{"compound": "Ca2MgCu2", "space_group": "P-3m1", "system": "Cd substituting for Mg, 1 in 6", "method": "HSE", "remark": "doubtful", "mean density of states in a window of roughly ±0.4 eV centred on E_F [states/eV per atom]": 0.579}
{"compound": "YMnC2", "space_group": "No. 194", "system": "point defect Cl_C, 1 in 16", "method": "r²SCAN", "mean density of states in a window of roughly ±0.4 eV centred on E_F [states/eV per atom]": 0.322, "spin polarization near the Fermi level [%]": 19.50, "total spin magnetic moment of the cell [Bohr magnetons]": 21.36, "highest spin magnetic moment among all atomic sites [Bohr magnetons]": 3.005}
{"compound": "AgCuNiSn", "space_group": "No. 166", "method": "DFT-LDA", "mean density of states in a window of roughly ±0.4 eV centred on E_F [states/eV per atom]": 0.427}
{"compound": "HfFe2Al", "space_group": "No. 123", "system": "point defect Zr_Hf, 12.5% Zr", "method": "GGA-PBEsol", "mean density of states in a window of roughly ±0.4 eV centred on E_F [states/eV per atom]": 1.062, "spin polarization near the Fermi level [%]": -40.08, "total spin magnetic moment of the cell [Bohr magnetons]": 5.894, "highest spin magnetic moment among all atomic sites [Bohr magnetons]": 0.441}
{"compound": "Ba2Rh", "space_group": "No. 164", "system": "neutral point defect Vac_Ba, 27-atom cell", "method": "GGA-PBEsol", "mean density of states in a window of roughly ±0.4 eV centred on E_F [states/eV per atom]": 0.823}
{"compound": "Mn3TeO8", "space_group": "No. 12", "system": "neutral point defect Vac_O (site 1 of 3), 36-atom cell", "method": "r²SCAN", "remark": "not the ground state", "mean density of states in a window of roughly ±0.4 eV centred on E_F [states/eV per atom]": 0.129, "spin polarization near the Fermi level [%]": 93.04, "total spin magnetic moment of the cell [Bohr magnetons]": 35, "highest spin magnetic moment among all atomic sites [Bohr magnetons]": 3.701}
{"compound": "BaSbAs", "space_group": "No. 156", "method": "r²SCAN", "mean density of states in a window of roughly ±0.4 eV centred on E_F [states/eV per atom]": 0.278}
{"compound": "L12 TiAl3", "space_group": "Pm-3m", "method": "rev-vdW-DF2", "mean density of states in a window of roughly ±0.4 eV centred on E_F [states/eV per atom]": 0.553}
{"compound": "Nb4AlC2P", "space_group": "No. 187", "system": "point defect Si_Al, 1 in 4", "method": "r2SCAN+D3(BJ)-ATM", "mean density of states in a window of roughly ±0.4 eV centred on E_F [states/eV per atom]": 0.366}
{"compound": "Ti3Sn", "space_group": "No. 221", "system": "point defect Mo_Sn, 1 in 8", "method": "r²SCAN", "mean density of states in a window of roughly ±0.4 eV centred on E_F [states/eV per atom]": 1.231}
{"compound": "SrCa2LaIr", "space_group": "No. 123", "method": "MS0", "mean density of states in a window of roughly ±0.4 eV centred on E_F [states/eV per atom]": 0.693}
{"compound": "Rh2AgZn3", "space_group": "No. 123", "method": "vdW-DF-cx", "mean density of states in a window of roughly ±0.4 eV centred on E_F [states/eV per atom]": 0.305}
{"compound": "alpha-Ta2C", "space_group": "No. 164", "system": "point defect Zn_Ta, 1 in 18", "method": "r²SCAN", "mean density of states in a window of roughly ±0.4 eV centred on E_F [states/eV per atom]": 0.284}
{"compound": "Ti6CuZn", "space_group": "No. 123", "system": "neutral point defect Cu_Zn, 32-atom cell", "method": "BEEF-vdW", "mean density of states in a window of roughly ±0.4 eV centred on E_F [states/eV per atom]": 1.437}
{"compound": "Sn5Ge9", "space_group": "No. 8", "method": "r²SCAN", "mean density of states in a window of roughly ±0.4 eV centred on E_F [states/eV per atom]": 0.050}
{"compound": "RuWO5", "space_group": "No. 51", "method": "WC", "mean density of states in a window of roughly ±0.4 eV centred on E_F [states/eV per atom]": 0.196}
{"compound": "Nb6VAl", "space_group": "No. 200", "system": "point defect Mo_V, 1 in 4", "method": "r²SCAN", "mean density of states in a window of roughly ±0.4 eV centred on E_F [states/eV per atom]": 0.950}
{"compound": "AuInSn", "space_group": "No. 216", "method": "r²SCAN", "remark": "doubtful", "mean density of states in a window of roughly ±0.4 eV centred on E_F [states/eV per atom]": 0.365}
{"compound": "YNi2Zn", "space_group": "No. 51", "system": "point defect Pd_Ni (11-fold site), 25% Pd", "method": "r²SCAN", "mean density of states in a window of roughly ±0.4 eV centred on E_F [states/eV per atom]": 0.659}
{"compound": "Mg3Y3Zn2Al", "space_group": "P31m", "method": "MS0", "mean density of states in a window of roughly ±0.4 eV centred on E_F [states/eV per atom]": 0.608}
{"compound": "Hf2CrIn", "space_group": "No. 123", "system": "neutral point defect O_i, 32-atom cell", "method": "r²SCAN", "mean density of states in a window of roughly ±0.4 eV centred on E_F [states/eV per atom]": 0.601}
{"compound": "TiNbCN", "space_group": "No. 12", "system": "point defect Sn_Ti (next to 5 C and 1 N), 1 in 12", "method": "r2SCAN+rVV10", "mean density of states in a window of roughly ±0.4 eV centred on E_F [states/eV per atom]": 0.346}
{"compound": "ZrPd14Sn", "space_group": "No. 123", "system": "neutral point defect Vac_Pd (site 1 of 5), 32-atom cell", "method": "HSE", "mean density of states in a window of roughly ±0.4 eV centred on E_F [states/eV per atom]": 0.659}
{"compound": "Mo2Se3S", "space_group": "P-1", "method": "DFT-LDA", "mean density of states in a window of roughly ±0.4 eV centred on E_F [states/eV per atom]": 0.333}
{"compound": "Ti4Zr2C5", "space_group": "No. 166", "system": "neutral point defect Ti_Zr, 33-atom cell", "method": "HSE", "mean density of states in a window of roughly ±0.4 eV centred on E_F [states/eV per atom]": 0.384}
{"compound": "Sr2TiMoO6", "space_group": "No. 123", "method": "HSE", "remark": "doubtful: a missing or small moment may come from starting with too little spin, or none", "mean density of states in a window of roughly ±0.4 eV centred on E_F [states/eV per atom]": 0.206}
{"compound": "Sr2PtNi3Ge4", "space_group": "No. 21", "system": "point defect Zn_Ni (4-fold site), 1 in 9", "method": "AM05", "mean density of states in a window of roughly ±0.4 eV centred on E_F [states/eV per atom]": 0.540}
{"compound": "RuRh4Pt7", "space_group": "No. 164", "method": "optB88-vdW", "mean density of states in a window of roughly ±0.4 eV centred on E_F [states/eV per atom]": 1.526}
{"compound": "Sc6InS4", "space_group": "No. 11", "method": "GGA-PBEsol", "mean density of states in a window of roughly ±0.4 eV centred on E_F [states/eV per atom]": 0.561}
{"compound": "TaRhCu4", "space_group": "No. 216", "system": "point defect Ir_Rh, 1 in 4", "method": "GGA-PBEsol", "mean density of states in a window of roughly ±0.4 eV centred on E_F [states/eV per atom]": 0.407}
{"compound": "Zr2MoRh", "space_group": "No. 123", "system": "neutral point defect Vac_Mo, 32-atom cell", "method": "HSE", "mean density of states in a window of roughly ±0.4 eV centred on E_F [states/eV per atom]": 0.705}
{"compound": "TaS2", "system": "point defect Bi_S in a sheet, 1 in 24", "method": "r2SCAN+SOC", "mean density of states in a window of roughly ±0.4 eV centred on E_F [states/eV per atom]": 0.325}